an Y$_9$Ga$_5$S$_{21}$(10$\bar{1}$1) slab (R3, no. 146) was studied in r2SCAN meta-GGA, where its surface energy γ equals 0.7 J m⁻².
a BaLaO(001) slab (P4/nmm, no. 129) was studied in r2SCAN meta-GGA, where its surface energy γ equals 0.5 J m⁻².
The (10-12) surface of Sc4GeN3 (P63/mmc) was studied in r2SCAN meta-GGA, where its surface energy γ equals 1.8 J m⁻².
Within r2SCAN meta-GGA, a Zr$_3$C$_2$Sb(0001) slab (P6$_3$/mmc, no. 194) is found to have a surface energy γ of 1.5 J m⁻².
a RuSi$_{15}$C$_{16}$(041) slab (Cm, no. 8) was studied in r2SCAN meta-GGA, where its surface energy γ equals 2.5 J m⁻².
Within r2SCAN meta-GGA, a V$_2$RuOs(111) slab (Fm$\bar{3}$m, no. 225) is found to have a surface energy γ of 3.0 J m⁻².
Within r²SCAN+rVV10, a Zn$_3$Se$_2$S(100) slab (Cmc2$_1$, no. 36) is found to have a surface energy γ of 0.5 J m⁻².
Within r2SCAN meta-GGA, a CrMn$_2$AlB$_4$(103) slab (Pmmm, no. 47) is found to have a surface energy γ of 1.9 J m⁻².
The (111) surface of Pr2Sn2O7 (Fd-3m) was studied in r2SCAN meta-GGA (remark: may be polar), where its surface energy γ equals 1.6 J m⁻².
Within r2SCAN meta-GGA, a LaTa$_2$Ir$_2$(104) slab (I4/mmm, no. 139) is found to have a surface energy γ of 1.9 J m⁻².
The (110) surface of Co2TiSi (Fm-3m) was studied in r2SCAN meta-GGA, where its surface energy γ equals 2.4 J m⁻².
Within r²SCAN+rVV10, the (110) surface plane of tetragonal Cs₂HgSnTe₄ (I4̄2m, no. 121) (remark: may be polar) is found to have a surface energy γ of 0.5 J m⁻².
Within r2SCAN meta-GGA, a Ta$_4$Nb$_2$W$_3$(01$\bar{1}$1) slab (P$\bar{3}$m1, no. 164) is found to have a surface energy γ of 3.1 J m⁻².
a VNi$_2$Ir(001) slab (P4/mmm, no. 123) (nonmagnetic calculation) was studied in DFT (PBEsol), where its surface energy γ equals 3.0 J m⁻².
Within r2SCAN meta-GGA, a FeCo$_4$Al$_3$(211) slab (Im$\bar{3}$m, no. 229) is found to have a surface energy γ of 2.7 J m⁻².
Within r2SCAN meta-GGA, the (20-21) surface of Ni3InGa2 (P6/mmm) (no spin) is found to have a surface energy γ of 1.6 J m⁻².
Within r2SCAN meta-GGA, a NbFeB(20$\bar{2}$1) slab (P$\bar{6}$2m, no. 189) is found to have a surface energy γ of 3.2 J m⁻².
an ε-Ag$_3$Sn(100) slab was studied in r2SCAN meta-GGA, where its surface energy γ equals 0.7 J m⁻².
Within r2SCAN meta-GGA, the (101) surface of V20Si4C7As (Cmm2) is found to have a surface energy γ of 2.7 J m⁻².
a SrPtSi$_2$(131) slab (Cmcm, no. 63) was studied in r²SCAN+rVV10, where its surface energy γ equals 1.1 J m⁻².
Within r2SCAN meta-GGA, an inverse Heusler Mn$_2$CoSi(100) slab is found to have a surface energy γ of 2.0 J m⁻².
Within r²SCAN+rVV10, an Er$_3$Cu$_3$Sb$_4$(211) slab (I$\bar{4}$3d, no. 220) (remark: may be polar) is found to have a surface energy γ of 1.3 J m⁻².
Within r2SCAN meta-GGA, the (110) surface of Fe3Ni3B2 (P21) is found to have a surface energy γ of 2.4 J m⁻².
an AgP$_{15}$(001) slab (P$\bar{1}$, no. 2) was studied in r²SCAN+rVV10, where its surface energy γ equals 0.2 J m⁻².
a HfCoSi(201) slab (Pnma, no. 62) was studied in r2SCAN meta-GGA, where its surface energy γ equals 2.4 J m⁻².
Within r2SCAN meta-GGA, a MnTaNbO$_6$(111) slab (P2$_1$2$_1$2, no. 18) is found to have a surface energy γ of 1.1 J m⁻².
Within r²SCAN+rVV10, a Zr$_2$N(301) slab (P4$_2$/mnm, no. 136) is found to have a surface energy γ of 2.5 J m⁻².
a Ti$_2$Nb$_3$Mo$_4$(21$\bar{3}$3) slab (P$\bar{3}$m1, no. 164) was studied in r2SCAN meta-GGA, where its surface energy γ equals 2.8 J m⁻².
a V$_5$Si(100) slab (Cmmm, no. 65) was studied in r2SCAN meta-GGA, where its surface energy γ equals 2.5 J m⁻².
Within r2SCAN meta-GGA, a Pd$_4$PbSb$_3$(101) slab (Imm2, no. 44) is found to have a surface energy γ of 0.8 J m⁻².
The (131) surface of ThNi5Si3 (Cmcm) (no spin) was studied in r2SCAN meta-GGA, where its surface energy γ equals 2.0 J m⁻².
a Ta$_2$Mo$_5$(10$\bar{1}$7) slab (R$\bar{3}$m, no. 166) was studied in r2SCAN meta-GGA, where its surface energy γ equals 3.0 J m⁻².